1. low-density a-InGaZnO4 (ρ = 4.75 g/cm³), O atom (bonded to 1 In, 1 Ga and 1 Zn; to 3 In and 1 Zn without the defect; 3.37 Å from the defect) at interstitial H (charge -1; as a hydroxyl; nearest metals Zn at 2.3 Å, In at 2.6 Å, In at 2.7 Å, In at 2.8 Å and Ga at 2.9 Å): r²SCAN (remark: not checked against measurements; a learned potential made the glass; metals trap two of the electrons, and in HSE06 such forms are almost never as stable as charge +1; includes a lasting rearrangement of the glass; without the cell's charged background, about 0.2 eV higher per unit of positive charge; with the core hole its sign may differ) initial-state O 1s binding-energy shift (relative to its element's mean in the defect-free film) -0.11 eV, initial-state O 1s binding-energy shift (relative to the same atom without the defect) -0.75 eV